1. amorphous CaMgSi2O6 network, one triplet O2 molecule, at rest in the deepest energy well of a single cell, centered 2.03 Å from the closest atom of the undisturbed matrix, with a closest O–O contact of 2.62 Å: r²SCAN+rVV10 (remark: a learned potential made the glass; bonds of the glass change; the search can miss sites where the gas takes an electron or reacts) q_Bader(molecule) -0.07 e, fraction of the free-molecule spin retained on the molecule 0.97, molecular bond length d 1.230 Å, Δr_max of the host atoms 0.75 Å, ΔE_strain of the amorphous host 0.26 eV
2. amorphous GeS2, one triplet O2 molecule, at one cell's bottleneck, centred 2.42 Å from the nearest atom of the undisturbed glass, closest contact O to S 2.94 Å, at the transition state: r²SCAN+rVV10 (remark: a learned potential made the glass; the search can miss sites where the gas takes an electron or reacts; the top is approximate, as no saddle converged) q_Bader(molecule) -0.07 e, fraction of the free-molecule spin retained on the molecule 0.97, molecular bond length d 1.225 Å, Δr_max of the host atoms 0.57 Å, ΔE_strain of the amorphous host 0.30 eV
3. amorphous GeO2 network, one H2 molecule, static geometry at the minimum-energy site of one simulation cell, centre 2.91 Å from the closest atom of the guest-free glass, closest contact H···O = 2.69 Å: r²SCAN+rVV10 (remark: a learned potential made the glass) q_Bader(molecule) 0.01 e, molecular bond length d 0.747 Å, Δr_max of the host atoms 0.06 Å, ΔE_strain of the amorphous host 0.01 eV
4. a-SiOₓ (x = 1.75, Si40O70 model), one N2 molecule, static geometry at the minimum-energy site of one simulation cell, centre 3.4 Å from the closest atom of the guest-free glass, closest contact N···O = 3.31 Å: r²SCAN+rVV10 (remark: the glass is a bond-switching model) q_Bader(molecule) 0.00 e, molecular bond length d 1.112 Å, Δr_max of the host atoms 0.03 Å, ΔE_strain of the amorphous host 0.00 eV